Calculated properties

When Co2AgLiO4 (space group P63/mmc) is calculated with PBE+U, the lattice constant a is 2.895 Å and the lattice constant c is 23.31 Å.